Simulation summary

crystal & space group & method & mean atomic volume [A^3/atom] \\
\hline
monoclinic HfGeBr$_4$Cl$_2$ & Cm & DFT (r2SCAN) & 36 \\